Q: What does PBEsol ΔSCF on r²SCAN+rVV10 geometries give for a surface Al atom (bonded to 6 Ni and 2 Al, and to C and Al of the adsorbate; 0.3 Å above the adsorbate-free surface's top heavy atom) beside intact adsorbed AlMe3 on pristine NiAl (110) facet (surface concentration Γ = 1.08 nm⁻²) (remark: its lab check passed, but had no case like this; its calibration, in a metal, may not carry over)?
A: The Fermi-referenced Al 2p3/2 XPS binding energy calibrated to a single measured peak is 72.73 eV.

Q: What does PBEsol ΔSCF on r²SCAN+rVV10 geometries give for a surface Al atom (bonded to 5 O, and to O of the adsorbate; 2.0 Å below the adsorbate-free surface's top heavy atom) beside intact adsorbed EtOH on a-Al2O3 functionalized with OH at 7.2 groups/nm² (surface concentration Γ = 0.90 nm⁻²) (remark: one small patch, and a learned potential made the glass; the surface is metastable, as it has a lower form; its calibration, in a metal, may not carry over)?
A: The Al 2p3/2 binding energy (referenced to the vacuum level of the adsorbate-free surface, calibrated to one measured line) is 79.70 eV.

Q: What does PBEsol ΔSCF on r²SCAN+rVV10 geometries give for a surface Al atom (bonded to 3 N, and to C of the adsorbate; 0.1 Å above the adsorbate-free surface's top heavy atom; one of 2 alike) beside reacted InMe3 (split into CH3In (on N) and 2 × CH3 (on Al)) on bare AlN(10-10) (coverage 1.08 per nm²) (remark: its lab check passed, but had no case like this; its calibration, in a metal, may not carry over; other products may be lower)?
A: The Al 2p3/2 binding energy (referenced to the vacuum level of the adsorbate-free surface, calibrated to one measured line) is 77.49 eV.

Q: What does r²SCAN ΔSCF on r²SCAN+rVV10 geometries give for a surface Al atom (bonded to 6 Ru and 3 Al, and to In of the adsorbate; level with the adsorbate-free surface's top heavy atom; one of 2 alike) beside reacted InMe3 (split into CH3In (on Al and Ru) and 2 × CH3 (on Al and Ru)) on pristine RuAl (110) facet (surface concentration Γ = 1.00 nm⁻²) (remark: its lab check passed, but had no case like this; its calibration, in a metal, may not carry over; other products may be lower)?
A: The Fermi-referenced Al 2p3/2 XPS binding energy calibrated to a single measured peak is 71.88 eV.